Computed values

compound, space group, theory, result
monoclinic AlGa4Hf, No. 11, r²SCAN, shortest Ga–Ga distance 2.63 Å; closest Ga–Al contact distance 2.72 Å; closest Hf–Ga contact distance 2.79 Å
monoclinic Zn2Cu4Ni3, No. 12, r²SCAN, unscreened plasma energy of the conduction electrons 6.18 eV; lowest plasmon energy ħω_pl 11.04 eV; −ε′/ε″ (633 nm) 0.46; solar absorptance α_s (opaque) 33 %; daylight transmission at 10 nm thickness 27 %; energy width ΔE of the hyperbolic window 0.00 eV
BaLa2BeO5, P21/c, r2SCAN+SOC, magnitude of the valence-band spin splitting 0.00 meV; spin-splitting parameter α of the valence band 0.00 eV Å; conduction-band spin splitting 0.00 meV; CB spin-splitting coefficient α 0.00 eV Å
tetragonal Zn2AuRu, No. 123, r²SCAN, Ru-site V_zz 2.03 ×10²¹ V/m²; EFG asymmetry parameter η at the Ru site 0.00; absolute value of eQV_zz/h at the ruthenium nucleus 22.6 MHz; frequency of the uppermost Ru NQR line 6.78 MHz; Zn-site V_zz 2.20 ×10²¹ V/m²; EFG asymmetry parameter η at the Zn site 0.00